Simulation summary

Compound  Case  Theory  Remark  Result
ZnO (P63mc) with H on 2.78% of the O sites (1.2×10²¹ cm⁻³)  periodic array of neutral dopants, at the undoped r2SCAN lattice, site symmetry 3m  r2SCAN  not checked against measurements; another form is close in energy, and other methods may prefer it  change from spin-orbit coupling in the Fermi level's depth in the band (undoped host with as many electrons in rigid bands) 0.001 eV
germanium-doped P6₃mc ZnO with 2.08% substitution on the zinc sublattice (8.8×10²⁰ dopant atoms/cm³)  periodic charge-neutral doping, pristine r2SCAN lattice constants  r2SCAN  not checked against measurements  change from spin-orbit coupling in the Fermi level's depth in the band (undoped host with as many electrons in rigid bands) 0.000 eV
2H-MoSe$_2$ (space group P63/mmc) with As replacing 2.08% of the Se atoms (6.7×10²⁰ cm⁻³)  periodically doped layered bulk, dopants neutral, r2SCAN+rVV10 cell kept as before doping  r²SCAN on r²SCAN+rVV10 geometries  not checked against measurements  change from spin-orbit coupling in the Fermi level's depth in the band (undoped host with as many holes in rigid bands) 0.000 eV
Zr-substituted In$_2$O$_3$ (Ia-3, 6.25% of the In sublattice, dopant concentration 1.9×10²¹ cm⁻³)  periodic array of neutral dopants, site beside 6 O, at the undoped r2SCAN lattice, site symmetry 2  r2SCAN  not checked against measurements; another form is close in energy, and other methods may prefer it  change from spin-orbit coupling in the Fermi level's depth in the band (undoped host with as many electrons in rigid bands) -0.002 eV
2H-WS2 (P63/mmc) with Br on 1.56% of the S sites (5.7×10²⁰ cm⁻³)  bulk layered crystal, periodic array of neutral dopants, at the undoped r2SCAN+rVV10 lattice  r²SCAN on r²SCAN+rVV10 geometries  not checked against measurements  change from spin-orbit coupling in the Fermi level's depth in the band (undoped host with as many electrons in rigid bands) -0.004 eV
SnO2 (P42/mnm) with As on 6.25% of the Sn sites (1.7×10²¹ cm⁻³)  periodic array of neutral dopants, at the undoped r2SCAN lattice  r2SCAN  not checked against measurements  change from spin-orbit coupling in the Fermi level's depth in the band (undoped host with as many electrons in rigid bands) -0.001 eV
4H polytype of SiC (P6₃mc) with arsenic substituted for 6.25% of its silicon atoms (3.0×10²¹ dopants per cm³)  periodic array of neutral dopants, site beside 4 C (quasi-cubic), at the undoped r2SCAN lattice, site symmetry 3m  r2SCAN  not checked against measurements; another form is close in energy, and other methods may prefer it  change from spin-orbit coupling in the Fermi level's depth in the band (undoped host with as many electrons in rigid bands) 0.000 eV
Hf-doped ZnO (P63mc, 2.78% of Zn sites substituted, 1.2×10²¹ cm⁻³)  periodic charge-neutral doping, pristine r2SCAN lattice constants  r2SCAN  not checked against measurements  change from spin-orbit coupling in the Fermi level's depth in the band (undoped host with as many electrons in rigid bands) 0.000 eV
P-doped Si$_3$Ge (P-4m2, 3.12% of Ge sites substituted, 3.8×10²⁰ cm⁻³)  ordered-alloy model, periodic arrangement of neutral dopant atoms, cell size and shape as in the undoped r2SCAN bulk  r2SCAN  not checked against measurements  change from spin-orbit coupling in the Fermi level's depth in the band (undoped host with as many electrons in rigid bands) -0.001 eV
silicon-doped GaAs (F-43m) with a dopant concentration of 6.9×10²⁰ atoms/cm³ (3.12% of the arsenic replaced)  periodic charge-neutral doping, pristine r2SCAN lattice constants  r2SCAN  not checked against measurements  change from spin-orbit coupling in the Fermi level's depth in the band (undoped host with as many holes in rigid bands) 0.097 eV
ZnO (P63mc) with Zr on 2.08% of the Zn sites (8.8×10²⁰ cm⁻³)  periodic array of neutral dopants, at the undoped r2SCAN lattice  r2SCAN  not checked against measurements  change from spin-orbit coupling in the Fermi level's depth in the band (undoped host with as many electrons in rigid bands) 0.000 eV
beryllium-doped InP (F-43m) with a dopant concentration of 7.3×10²⁰ atoms/cm³ (3.7% of the indium replaced)  host at its undoped r2SCAN+rVV10 lattice constants, with regularly spaced neutral dopants  r2SCAN  not checked against measurements  change from spin-orbit coupling in the Fermi level's depth in the band (undoped host with as many holes in rigid bands) 0.027 eV
carbon-doped InP (F-43m) with a dopant concentration of 3.1×10²⁰ atoms/cm³ (1.56% of the phosphorus replaced)  host at its undoped r2SCAN+rVV10 lattice constants, with regularly spaced neutral dopants  r2SCAN  not checked against measurements  change from spin-orbit coupling in the Fermi level's depth in the band (undoped host with as many holes in rigid bands) 0.025 eV
Nb-doped 2H-MoS$_2$ (P63/mmc, 12.5% of Mo sites substituted, 2.3×10²¹ cm⁻³)  periodically doped layered bulk, dopants neutral, r2SCAN+rVV10 cell kept as before doping  r²SCAN on r²SCAN+rVV10 geometries  not checked against measurements  change from spin-orbit coupling in the Fermi level's depth in the band (undoped host with as many holes in rigid bands) -0.013 eV
3C-SiC (F-43m) with P on 6.25% of the C sites (3.0×10²¹ cm⁻³)  periodic array of neutral dopants, at the undoped r2SCAN lattice  r2SCAN  not checked against measurements  change from spin-orbit coupling in the Fermi level's depth in the band (undoped host with as many electrons in rigid bands) 0.000 eV
SnO$_2$ (tetragonal, P42/mnm) with 4.17% P occupancy of the Sn site (1.1×10²¹ cm⁻³)  periodic charge-neutral doping, pristine r2SCAN lattice constants  r2SCAN  not checked against measurements  change from spin-orbit coupling in the Fermi level's depth in the band (undoped host with as many electrons in rigid bands) -0.001 eV
2H-WSe2 (P63/mmc) with Ta on 12.5% of the W sites (2.0×10²¹ cm⁻³)  bulk layered crystal, periodic array of neutral dopants, at the undoped r2SCAN+rVV10 lattice  r²SCAN on r²SCAN+rVV10 geometries  not checked against measurements  change from spin-orbit coupling in the Fermi level's depth in the band (undoped host with as many holes in rigid bands) -0.028 eV
InP (F-43m) with Se on 1.56% of the P sites (3.1×10²⁰ cm⁻³)  periodic array of neutral dopants, at the undoped r2SCAN+rVV10 lattice  r2SCAN  not checked against measurements  change from spin-orbit coupling in the Fermi level's depth in the band (undoped host with as many electrons in rigid bands) -0.002 eV
2H-WSe2 (P63/mmc) with As on 1.56% of the Se sites (5.0×10²⁰ cm⁻³)  bulk layered crystal, periodic array of neutral dopants, at the undoped r2SCAN+rVV10 lattice  r²SCAN on r²SCAN+rVV10 geometries  not checked against measurements  change from spin-orbit coupling in the Fermi level's depth in the band (undoped host with as many holes in rigid bands) -0.053 eV
Ge (Fd-3m) with Sb on 0.781% of the Ge sites (3.4×10²⁰ cm⁻³)  periodic array of neutral dopants, at the undoped r2SCAN lattice, conduction band edge taken at L  r2SCAN  not checked against measurements  change from spin-orbit coupling in the Fermi level's depth in the band (undoped host with as many electrons in rigid bands) 0.000 eV